Computed values

CCSD(T)//ωB97X-D3(BJ) run on gas-phase dissociative electron attachment e⁻ + SiH2(vinyl) → SiH(vinyl) + H⁻ (remark: not checked against measurements) finished: thermochemical threshold at 0 K = 2.08 eV
B3LYP-D4/C-PCM with no outer waters run on aqueous [PO3(OH)]²⁻, tetrahedral, singlet finished: maximum harmonic frequency ω_max = 3783 cm^-1
DFT (r2SCAN) run on amorphous multicomponent oxide with In, Ga and Zn cations in a mole ratio of 2:1:1, O atom (bonded to 1 In, 1 Ga and 1 Zn; 2.25 Å from the defect) at interstitial H (charge -1; as a hydroxyl; nearest metals Ga at 2.4 Å, In at 2.5 Å, In at 2.6 Å, Zn at 2.7 Å and In at 3.0 Å) (remark: such values missed their lab check; a learned potential made the glass; it may ionize in a larger cell; metals trap two of the electrons, and in HSE06 such forms are almost never as stable as charge +1) finished: oxygen-17 quadrupolar coupling C_Q = 4.46 MHz, quadrupole asymmetry parameter η = 0.80
harmonic transition-state theory on rev-vdW-DF2 run on the reaction cyclo[C(CHCH)CHCHCHCHCH]* + O* → cyclo[C(CHC)CHCHCHCHCH]* + OH* on Ru(10-11) (remark: this method missed its lab check on barriers) finished: 200 °C forward rate constant per site at unit coverages, log10(k/s⁻¹) = 0.6, 300 °C forward rate constant per site at unit coverages, log10(k/s⁻¹) = 2.8, 400 °C forward rate constant per site at unit coverages, log10(k/s⁻¹) = 4.3, log10 of the reverse rate constant in s⁻¹ at 300 °C, per site at unit coverages = 4.1
DFT (r2SCAN) run on Si-doped monoclinic HfO₂ (P21/c) with 18.8% of cation sites substituted, fully relaxed, single Hf₂₆Si₆O₆₄ SQS (remark: not checked against measurements; the monoclinic phase is strongly distorted) finished: min(apc, bpc, cpc) = 5.014 Å, length of the middle pseudocubic axis = 5.049 Å, maximum pseudocubic lattice parameter = 5.316 Å
hybrid DFT (HSE06) run on wurtzite Al₀.₇₅Sc₀.₂₅N with 4.17% of the anions replaced by As, fully relaxed, single Al₃₆Sc₁₂N₄₆As₂ SQS (remark: the same calculation in r2SCAN+rVV10 missed its lab check) finished: square of the thickness-mode electromechanical coupling factor kt = 11.9 %
detailed balance with unit sticking on RPBE//rev-vdW-DF2 run on NiCl₂ on Al/Ni-terminated NiAl(110) (remark: the same calculation in rev-vdW-DF2 missed its lab check on binding energies) finished: log10(k_des/s⁻¹) at 200 °C = -4.0, log10(k_des/s⁻¹) at 300 °C = -0.4, log10(k_des/s⁻¹) at 400 °C = 2.1
hybrid DFT (HSE06) run on cubic In₂O₃, oxygen divacancy, most stable configuration of each charge state (remark: not checked against measurements) finished: minimum principal component of the elastic dipole tensor, charge state +2, Fermi level at the valence band maximum (positive for expansion) = 0.4 eV, elastic dipole P_mid (intermediate eigenvalue, positive for outward expansion of the crystal), charge +2, EF = VBM = 2.1 eV, largest elastic dipole eigenvalue at charge +2, Fermi energy at the valence-band maximum (positive if the lattice expands) = 6.1 eV
r²SCAN with a full core hole run on amorphous InZnO_x (In/Zn = 1/1), O atom (neighbours Zn at 1.96 Å (which has 4 O), In at 2.08 Å (6 O), In at 2.17 Å (5 O), Zn at 2.31 Å (5 O); 2.68 Å from the defect) at an O vacancy (charge 0; the missing O was bonded to 2 In and 1 Zn; nearest metals In at 1.7 Å, Zn at 1.7 Å, In at 1.8 Å, Zn at 3.4 Å and Zn at 3.5 Å), broadened by 1 eV, energy scale aligned to the experimental peak of ZnO (remark: such values missed their lab check; a learned potential made the glass) finished: rising-edge energy at 0.25 Mb in the O K-edge absorption spectrum = 531.00 eV, intensity-weighted mean energy of the O K-edge absorption (528–548 eV) = 538.31 eV, position of the 1st of 4 absorption peaks at the O K edge = 532.9 eV, photon energy of O K-edge absorption peak 2 of 4 = 535.0 eV, O K-edge XANES peak position (peak 3 of 4) = 537.1 eV, energy of the 4th of 4 peaks in the oxygen K-edge X-ray absorption spectrum = 543.0 eV
PBEsol on HSE06 geometries run on wurtzite ZnO, complex of substitutional N on the O site and an O-site vacancy, charge 0, spin 1/2, about Cs symmetry, nucleus: Zn with 3 O at 1.94 to 1.95 Å, with the most spin, mean of 2 alike (remark: this charge is never the stable one) finished: quadrupole coupling constant of ⁶⁷Zn = 40.0 MHz, net spin within the atom's Voronoi cell = 0.142 electrons
DFT (r2SCAN) run on H at the Ir(111)/TiN(111) coincidence interface with Ti-terminated TiN, 1 solute per 1.02 nm², 16:13 surface unit cell match, twist angle 13.9°, TiN strain 0.8% and 0.8% (remark: this method missed its lab check; an idealized interface, with no sites tried inside the TiN; the conductor would break within itself first) finished: solute-induced change in the work of separation per solute atom in the Rice-Wang model, solute on the TiN side after fracture (negative = embrittling) = -1.61 eV, segregation-induced change in W_sep per unit area (solute staying on the TiN fracture surface) = -0.25 J m-2
rev-vdW-DF2 run on Au4 cluster on freestanding monolayer MoS₂ with one in 16 top S atoms missing, most stable structure located, not reacted with the substrate (remark: the same calculation in r2SCAN+rVV10 missed its lab check) finished: energy per metal atom referenced to the bulk phase of the metal = 0.91 eV, Eb = (E_slab + n E_atom − E_cluster/slab)/n = 2.46 eV